DFT results

r²SCAN+rVV10 gives the (0001) surface of Au<sub>3</sub>Ag (P6<sub>3</sub>/mmc, no. 194) (4.8 Å thick film) (remark: doubtful) an electronic density of states near the Fermi level (within about 0.2 eV) of 0.192 states/eV per atom. r²SCAN+D3(BJ)-ATM+SOC gives ZrPtSi<sub>2</sub> (Cmcm, no. 63) an electronic density of states near the Fermi level (within about 0.4 eV) of 0.235 states/eV per atom. r2SCAN predicts that hafnium substituting for zirconium (Hf<sub>Zr</sub>) (next to 1 N) in Zr<sub>2</sub>Nb<sub>2</sub>CN (P4mm, no. 99) (5.56% Hf doping) has a lattice parameter a of 3.152 Å, a c lattice constant of 9.147 Å, an average nearest-neighbor distance at the doped site of 2.240 Å and an atomic volume change ΔΩ/Ω<sub>0</sub> of -0.110 %. PBEsol gives the (100) surface of LaRh<sub>2</sub>Si<sub>2</sub>N (I4/mmm, no. 139) (4.0 Å thick film) an electron work function of 4.25 eV. PBEsol predicts that zinc substituting for aluminum (Zn<sub>Al</sub>) in Zr<sub>2</sub>V<sub>3</sub>Al (R-3m, no. 166) (on 1 of 4 sublattice sites) has an electronic density of states near the Fermi level (within about 0.4 eV) of 1.469 states/eV per atom. PBEsol gives a neutral missing zirconium atom (v<sub>Zr</sub>) in ZrAg<sub>2</sub>In (Fm-3m, no. 225) (32-atom simulation cell, with respect to the elemental phases) (remark: doubtful) a formation enthalpy of 0.68 eV. PBEsol gives CsRbNa<sub>2</sub>Cu<sub>2</sub>P<sub>2</sub> (Pm, no. 6) (remark: doubtful) a m<sub>h</sub>* (harmonic average over directions) of 1.917 m₀. PBEsol predicts that WRu<sub>4</sub> (I4/m, no. 87) has a formation energy of 0.06 eV atom⁻¹. r2SCAN gives the (010) surface of KBa<sub>2</sub>BiO<sub>5</sub> (Immm, no. 71) (12.9 Å thick film) an electron affinity of 3.57 eV. r2SCAN predicts that Ti substituting for Nb in Nb3Mo5 (Im-3m) (1 in 12) has an electronic density of states near the Fermi level (within about 0.4 eV) of 0.580 states/eV per atom. PBEsol predicts that the (110) surface of Ra<sub>2</sub>SrPtO<sub>6</sub> (Fm-3m, no. 225) (6.1 Å thick film) has a surface formation energy of 0.88 J/m2. r2SCAN gives tantalum substituting for vanadium (Ta<sub>V</sub>) in NbVCu<sub>2</sub>Ge<sub>4</sub> (P4mm, no. 99) (on 1 of 4 sublattice sites) a substitution energy of -0.19 eV. r2SCAN gives the (11-20) surface of CoNiSn4 (R-3m) (8.7 Å film) an electron work function of 4.62 eV. HSE06 gives hafnium substituting for tantalum (Hf<sub>Ta</sub>) in Ti<sub>5</sub>Ta (P-62m, no. 189) (on 1 of 6 sublattice sites) a substitution energy of -0.12 eV. HSE06 gives chromium substituting for manganese (Cr<sub>Mn</sub>) in Heusler MnRu<sub>2</sub>Sb (on 1 of 8 sublattice sites) (remark: doubtful: it includes the strain energy of another functional's geometry) a substitution energy of 0.23 eV. r2SCAN predicts that the (100) surface of Nb<sub>4</sub>CrN<sub>5</sub> (I4/m, no. 87) (10.3 Å thick film) has a surface formation energy of 1.63 J/m2. optB88-vdW predicts that the (110) surface of WRu<sub>2</sub>Ga (P4/mmm, no. 123) (8.4 Å thick film) has an electron work function of 5.03 eV. HSE06 gives Sc<sub>3</sub>PdPt<sub>2</sub>Sn<sub>3</sub> (P-62m, no. 189) an electronic density of states near the Fermi level (within about 0.4 eV) of 0.238 states/eV per atom. rev-vdW-DF2 predicts that a freestanding sheet of WMo<sub>2</sub>Se<sub>4</sub>Te<sub>2</sub> (Cm, no. 8) (1L) (remark: doubtful) has a m<sub>e</sub>* of 0.60 m₀. MACE-MPA-0 (machine-learned potential) predicts that Zn4Al3InN4O4 (P1) has a formation energy of -1.34 eV atom⁻¹. MACE-MPA-0 (machine-learned potential) predicts that a neutral missing palladium atom (Va<sub>Pd</sub>) (site 5 of 5) in Y<sub>3</sub>VPd<sub>12</sub> (P4/mmm, no. 123) (32-atom simulation cell, with respect to the elemental phases) has a formation enthalpy of 1.51 eV. PET-OMAD-S (machine-learned potential) gives Mg substituting for Ca (17-fold site) in CaSi3 (I4/mmm) (1 in 16) a substitution energy of 1.69 eV. When Ga0.75Al0.25As (alloy, F-43m) is measured, the band gap is 1.81 eV (film, 300 K, direct, reflectivity). optB88-vdW gives selenium substituting for arsenic (Se<sub>As</sub>) (site 1 of 4) in Ga<sub>3</sub>AlAs<sub>4</sub> (Cm, no. 8) (12.5% Se doping) a calculated largest gap near E<sub>F</sub> of 0.469 eV and a calculated electronic gap between occupied and empty levels of 0.000 eV. v2-sregTM gives the (110) surface of TiNbMoAl (P4mm, no. 99) (4.6 Å thick film) an electron work function of 4.81 eV.